compound & symmetry & system & theory & remark & result \\
\hline
monoclinic HfO2 & P21/c & La on Hf's site next to interstitial Li, charge +2, spin 1, about C1 symmetry, nucleus: O with 1 O at 2.10 Å and 4 Hf at 2.17 to 2.49 Å, 4.81 Å from the atom with the most spin & DD-PBE0 on HSE06 geometries & - & isotropic ¹⁷O hyperfine constant A$_{iso}$ -34.1 MHz; anisotropic ¹⁷O hyperfine coupling constant b (A∥ = a + 2b) -37.8 MHz; ¹⁷O C$_{Q}$ -7.13 MHz; Voronoi spin population of the atom 0.459 electrons \\
NiCl$_{2}$* → NiCl* + Cl* on the Al-terminated NiAl(100) surface & - & - & rev-vdW-DF2 & it probably has a faster way to split & transition-state Ni–Cl bond length for the bond being broken 2.92 angstrom; transition-state imaginary-mode wavenumber with immobile slab atoms, sign dropped 82 cm⁻¹; net atomic Bader charges summed over the adsorbate in the transition state -2.66 e; zero-point energy correction to the forward activation energy -0.01 eV \\
lone Cr adatom at a square-microfaceted A step on Pt(111) & - & - & transition-state theory on r2SCAN+rVV10 with PBEsol's prefactor & this method missed its lab check on barriers; the slab's magnetism may be an artefact & per-path rate constant for hopping along the foot of the step at 25 °C 1200 s⁻¹; per-path rate constant for hopping along the foot of the step at 100 °C 110000 s⁻¹; per-path rate constant for hopping along the foot of the step at 250 °C 1.8e+07 s⁻¹; per-path rate constant for hopping along the foot of the step at 400 °C 3.2e+08 s⁻¹ \\
amorphous La$_{2}$O$_{3}$ with one added Ga atom & - & defect charge +1, E$_{F}$ at mid-gap, mean over cells (lowest-energy site in each) & PBEsol on r2SCAN geometries & not checked against measurements; a learned potential made the glass; the glass settled further in some cells; charge or spin leaves the guest in some cells; this method may prefer other sites & solution energy relative to bulk Ga -0.35 eV; E$_{sol}$ vs. isolated Ga atom -3.41 eV \\